{"compound": "orthorhombic MgB4", "space_group": "Pnma", "system": "(101) surface", "method": "LDA", "surface formation energy [J m⁻²]": 2.28}